r2SCAN meta-GGA predicts that Re₂OsC (P6̄m2) (remark: with spin-orbit coupling) has an energy above competing phases of 44 meV/atom.
r2SCAN meta-GGA predicts that Zn₃Al (R3̄m) has a shear modulus of 15 GPa and a Young's modulus of 44 GPa.
r²SCAN, from the Fermi surface predicts that Co₂AlSi₂ (P3̄m1) has a mean plasma frequency of 4.50 eV.
r2SCAN meta-GGA predicts that TlAlP₂ (I4̄2d) has a bulk modulus of 72 GPa.
r²SCAN+rVV10 predicts that LiPo₄Te₃ (P3₁21) has a magnetic moment of 0.00 μB/atom.
Boltzmann equation in PET-MAD, on a structure that the potential relaxed and DFT didn't predicts that Ca₂YMg₂ON₃ (R3m) (temperature: 300, grain: 20) has a share of the lattice thermal conductivity that is tunnelling between modes at 300 K by the Boltzmann equation in a learned potential of 6.02 %, a share of the heat-carrying phonons' scattering that is by four-phonon collisions at 300 K by the Boltzmann equation in a learned potential of 8.1 %, a free path beyond which half of the heat is carried at 300 K by the Boltzmann equation in a learned potential of 12.9 nm, a lattice thermal conductivity along a at 300 K by the Boltzmann equation in a learned potential of 9.30 W/(m K), a lattice thermal conductivity along b at 300 K by the Boltzmann equation in a learned potential of 9.30 W/(m K) and a lattice thermal conductivity along c at 300 K by the Boltzmann equation in a learned potential of 4.34 W/(m K).
Boltzmann equation in PET-MAD, on a structure that the potential relaxed and DFT didn't gives Sc₂Ti₂O₇ (C2/m) (temperature: 300, grain: 20) a share of the lattice thermal conductivity that is tunnelling between modes at 300 K by the Boltzmann equation in a learned potential of 8.55 %, a share of the heat-carrying phonons' scattering that is by four-phonon collisions at 300 K by the Boltzmann equation in a learned potential of 10.4 %, a free path beyond which half of the heat is carried at 300 K by the Boltzmann equation in a learned potential of 32.9 nm, a lattice thermal conductivity along a at 300 K by the Boltzmann equation in a learned potential of 7.08 W/(m K), a lattice thermal conductivity along b at 300 K by the Boltzmann equation in a learned potential of 6.27 W/(m K) and a lattice thermal conductivity along c at 300 K by the Boltzmann equation in a learned potential of 6.58 W/(m K).
r²SCAN+rVV10 predicts that NaSc₂ZrO₂N₂ (R3̄m) has a density of 4.72 g/cm³, an energy above competing phases of 23 meV/atom, a cohesive energy of 6.51 eV/atom and a states at Fermi level of 0.12 per eV per atom.
r2SCAN meta-GGA predicts that BeTiN₂ (P3m1) has a formation energy of -1.43 eV/atom.
r2SCAN meta-GGA predicts that Mn₃CoNi₂ (P3̄m1) has a bulk modulus of 176 GPa.
r2SCAN meta-GGA gives B2P2O7F2 (R-3) a shear modulus of 26 GPa and a Young's modulus of 62 GPa.
HSE06 hybrid DFT gives ZnBeSe2 (P-4m2) a calculated band gap of 3.45 eV.
r2SCAN meta-GGA gives ScSe₂ (C2/m) a lattice thermal conductivity in its best direction at 300 K by the Boltzmann equation in r2SCAN of 7.65 W/(m K).
HSE06 hybrid DFT gives alpha-terbium metaborate (remark: 4f levels left out) a calculated band gap of 7.55 eV.
r²SCAN+rVV10 gives HgAsP (I2₁2₁2₁) a formation energy of 0.05 eV/atom.
Boltzmann equation in PET-MAD, on a structure that the potential relaxed and DFT didn't predicts that Cs2Te3 (Cmc21) (temperature: 300) has a mean width of the phonons, as a share of their frequency, at 300 K by the Boltzmann equation in a learned potential of 5.19 %.
r2SCAN meta-GGA gives a (102) slab of WRe (P4/nmm) a surface energy of 3.25 J/m2.
DFT (PBEsol) predicts that InGa (P4/mmm) has a shear modulus of 7 GPa and a Young's modulus of 20 GPa.
r²SCAN+U predicts that MgFeV₄O₁₂ (C2/c) has a bulk modulus of 44 GPa.
r2SCAN meta-GGA gives LaZn₂NbN₄ (P3₁21) a formation energy of -0.93 eV/atom.
r²SCAN+rVV10 predicts that IrPd₂PtCu₄As (Amm2) has a magnetic moment of 0.00 μB/atom.
r2SCAN meta-GGA gives BaMg₂Cd₂Te₅ (P4̄m2) a shear modulus of 12 GPa and a Young's modulus of 33 GPa.
r2SCAN meta-GGA predicts that TiNbO4 (I-4m2) has a density of 4.58 g/cm³, a cohesive energy of 6.76 eV/atom and a states at Fermi level of 0.439 per eV per atom.
Boltzmann equation in r²SCAN+U predicts that K₁₅NaNi₈O₁₆ (Cm) (temperature: 300) has a mean width of the phonons, as a share of their frequency, at 300 K by the Boltzmann equation in r2SCAN+U of 8.66 %.